{"formula": "Ni2Al5", "sg": "C2/c", "case": "(001) surface, 13.2 Å film", "xc": "HSE06", "remark": "doubtful: it includes the strain energy of another functional's geometry", "surface energy per unit area [J/m^2]": 1.74}